Simulation summary

With r²SCAN with HSE06 band edges, we obtain for substitutional holmium on the strontium site (HoSr) in tristrontium tungstate in P2_1/c (at (0, 0, 0), Wyckoff 2a) (remark: further charges may be stable) a unpaired electrons outside 4f shells (charge +1) of 0.00 and a unpaired electrons outside 4f shells (charge 0) of 1.
With r²SCAN with HSE06 band edges, we obtain for substitutional dysprosium on the zirconium site (DyZr) in hafnium zirconium oxide Hf3ZrO8 in P-1 a unpaired electrons outside 4f shells (charge +1) of 0.00, a unpaired electrons outside 4f shells (charge 0) of 1 and a unpaired electrons outside 4f shells (charge -1) of 0.00.
With r²SCAN with HSE06 band edges, we obtain for substitutional praseodymium on the lithium site (PrLi) in lithium carbodiimide in I4/mmm a unpaired electrons outside 4f shells (charge +2) of 0.00, a unpaired electrons outside 4f shells (charge +1) of 1, a unpaired electrons outside 4f shells (charge 0) of 0.00 and a unpaired electrons outside 4f shells (charge -1) of 1.
With r²SCAN with HSE06 band edges, we obtain for substitutional magnesium on the dysprosium site (MgDy) in Dy2OS2 in Pnma (4c site (0.16, 0.25, 0.76)) (remark: further charges may be stable) a unpaired electrons outside 4f shells (charge 0) of 1 and a unpaired electrons outside 4f shells (charge -1) of 0.00.